Calculated properties

[r²SCAN+rVV10] Ag2MgSe4Sn [I-42m]: net spin moment = 0.00 μ_B/atom